At the PBE level, cubic cerium dioxide shows a hole mass (harmonic mean over directions) of 1.413 m_e. At the PBEsol level, Ti2CoRuPt2Cu2 in Pmmm, orthorhombic (1/1 superlattice) shows a volume of 13.1 Å³/atom. At the r2SCAN level, InZnSiN3 in Cc shows a mean distance from Zn to its 4 nearest neighbours of 2.056 Å. According to PBEsol, InMnO3 in P63/mmc (remark: not the ground state) has a net magnetic moment of 0.74 μB/atom. According to r2SCAN+rVV10, a sheet of WS2 (two layers, turned 180°, S over S) has a theoretical smallest direct gap of 2.073 eV. According to PBE+D3(BJ), a freestanding sheet of tin ditelluride (SnTe2) has a work function of 5.00 eV. According to r2SCAN, silver tantalate (AgTaO3) in R-3c, rhombohedral has a lattice constant a of 5.525 Å, a lattice constant c of 13.79 Å, a density of 9.205 g/cm³, a mean distance to the nearest neighbour of 2.081 Å and a mean distance from Ta to its 6 nearest neighbours of 1.993 Å. Experimentally, AgTaO3 (perovskite type) has a density of 9.244 g/cm³ (X-ray cell volume). According to r2SCAN, sinoite (disilicon dinitride oxide) has a hole mass (harmonic mean over directions) of 2.507 m_e. At the PBEsol level, YSc2N3 in P-3m1 shows a volume of 12.2 Å³/atom. According to rev-vdW-DF2, TiReS2Te2 in P3m1 has a volume of 22.0 Å³/atom. At the LDA level, a freestanding sheet of iridium dioxide (IrO2) shows a work function of 6.53 eV. At the WC level, ScInGa2O6 in P-3m1, trigonal (1/1 superlattice) shows a formation energy of -2.26 eV/atom.